Simulation summary

Crystal, Symmetry, Functional, Remark, net magnetic moment μ [μB per atom]
CaMg3Hg2Bi4, P2/m, r2SCAN+rVV10, -, 0.00
Na10CaIn8TiS20, P2/m, HSE06, -, 0.00
Sc4PdPt, Pmc2_1, r2SCAN, -, 0.00
SrLa, Pbcm, r2SCAN, the magnetic order is undecided, 0.04
zinc blende BBi, -, r2SCAN+rVV10, -, 0.00
FeScGaAlN4, Cm, r2SCAN, -, 0.00
Mn5FeIr2, P4/mmm, r2SCAN, -, 0.78
Ga3O2N, Pnma, r2SCAN, -, 0.00
Nb4MnC2, Cmcm, r2SCAN, -, 0.00
SrGa2GeN4, I-42m, r2SCAN, -, 0.00
TiMoMn4, F-43m, r2SCAN, -, 0.00
Sr3Ca3Ti2Ge4O18, P1, r2SCAN, -, 0.00